Calculated properties

According to r2SCAN+rVV10, the reaction [C2H4S2]H* + Ru(EtCp)2 → [C2H4S2]Ru(EtCp)* + EtCpH (Ru(EtCp)2 = bis(ethylcyclopentadienyl)ruthenium) at a full inhibitor layer of 1,2-ethanedithiol (bound by ethanedithiol + NH2* → C2H5S2* + NH3; 3.4 per nm²), less one molecule per cell, on amorphous Si3N4 with 4.3 NH2 and 4.3 NH per nm² (1.16 nm² cell) (remark: one patch of a glass that a learned potential made; the reference layer relaxed to a lower form; the slab has a lower form) has an interatomic distance between the reacting hydrogen and carbon atoms at the transition state of 1.47 Å, an interatomic distance between the reacting ruthenium and sulfur atoms at the transition state of 2.35 Å, an interatomic distance between the reacting sulfur and hydrogen atoms at the transition state of 1.60 Å, a TS Ru–C distance (reacting, shortest of 5) of 2.15 Å and a maximum reacting Ru-C separation at the transition state among 5 of 3.14 Å.

At the transition-state theory on r2SCAN+rVV10 level, the reaction SiH3(NiPr2) → SiH2(NiPr2)* + H* (SiH3(NiPr2) = (diisopropylamino)silane) at a full inhibitor layer of butanethiol (bound by BuSH → C4H9S* + ½ H2; 6.1 per nm²) on clean (110) surface of tungsten (1.48 nm² surface unit cell, gas-phase pressure of 10 Pa) (remark: not checked against measurements; from a constrained structure, not a true saddle; the final products' energy is unknown; with estimated vibrations) shows a log10 of the net rate per site in s⁻¹ at 150 °C, ignoring competing reactions of -65.8, a log10 of the net rate per site in s⁻¹ at 250 °C, ignoring competing reactions of -53.6 and a log10 of the net rate per site in s⁻¹ at 350 °C, ignoring competing reactions of -45.2.